First-principles data

Q: What does HSE06 give for monoclinic Ca-Mg-Al-Ga compound Ca₂Mg₁₀AlGa₃ (C2) (remark: doubtful: the cell and its end members may not have kept one structure)?
A: The energy of mixing from CaMg5Ga2 and CaMg5Al2 in the Immm structure is 3.678 meV/atom.